Simulation summary

Task: estimate the r2SCAN+rVV10 with independent particles and HSE06's gap, at long wavelengths result for monoclinic Cs6S3Br7 [P2].
Answer: long-wavelength birefringence in the independent-particle approximation 0.214 and zero-frequency IPA refractive index n(0) 1.88

Task: estimate the HSE06 result for tetragonal MgBeS2 [I-42d].
Answer: computed band-gap energy 4.18 eV